[r2SCAN ΔSCF on r2SCAN+rVV10 geometries] α-cristobalite SiO2(101) with 4.9 Q³ silanols/nm², O atom (in C4H12NO3Si; bonded to 2 O) of the adsorbed product of the step O-SiMe2(NMe2)* + O3 → O-SiMe(NMe2)(CH2-OOOH)* (earlier: SiMe2(NMe2)2 binds at O-H and loses NMe2 as HNMe2), surface concentration Γ = 0.61 nm⁻² (remark: not checked against measurements; the product may have lower forms): initial-state part of the O 1s shift (relative to O bonded to 2 O in gaseous O3) = -4.66 eV